Computed values

We ran RPA+rSE@PBEsol//r²SCAN+rVV10 on MeNH2 adsorbed on hydroxylated monoclinic HfO2(-111), with 2.3 terminal OH and 2.3 bridging OH per nm² (molecular adsorption, coverage 0.76 nm⁻²) (remark: not checked against measurements) and found that its adsorption energy (negative if bound) is -1.61 eV.

When the reaction O-Hf(C5H5)(NMe2)(OH)* + H2O → O-Hf(C5H5)(OH)2* + HNMe2 (co-reactant's ligand exchange; following O-H* + HfCp(NMe2)3 → O-Hf(C5H5)(NMe2)2* + HNMe2 and then O-Hf(C5H5)(NMe2)2* + H2O → O-Hf(C5H5)(NMe2)(OH)* + HNMe2; the grafted Hf is bonded to one O of the surface) on silanol-terminated SiO2(101) in the α-cristobalite structure, αOH = 4.9 OH/nm² (single silanols only) (1.63 nm² supercell) is calculated with rev-vdW-DF2//r²SCAN+rVV10 (remark: not checked against measurements), the adsorption energy before reaction (negative if bound) is -0.70 eV, the reaction energy (from the separated reactants to the separated products) is -0.55 eV, the reaction energy (from the separated reactants to the adsorbed products, before desorption) is -1.23 eV and the desorption energy of the gaseous product is 0.68 eV.

We ran HSE06 on r²SCAN geometries on an O atom (bonded to 2 In, 1 Ga and 1 Zn; 3.42 Å from the defect) at interstitial H (charge +1; as a hydroxyl; nearest metals In at 2.6 Å, In at 2.7 Å, Ga at 3.0 Å, Ga at 3.1 Å and Zn at 3.1 Å) in low-density amorphous structure of InGaZnO4 at 5.24 grams per cubic centimetre (remark: such values missed their lab check; a learned potential made the glass) and found that its quadrupole coupling C_Q of ¹⁷O is -2.60 MHz.

When the etch step (*C)3Si(OH) + H2O(g) → (*C)2Si(OH)2 + *CH (H2O breaking the Si-C back bond) on 4H-SiC(0001) with all surface Si atoms passivated by one OH each (cell area 0.98 nm²) is calculated with r²SCAN+rVV10 (remark: this method missed its lab check on barriers; a higher saddle may lie on the way; on the hexagonally stacked one of this polytype's two terraces; the saddle covers only a later part of the step), the activation barrier (from the adsorbed state) is 3.44 eV and the transition-state energy (relative to the separated reactants) is 2.95 eV.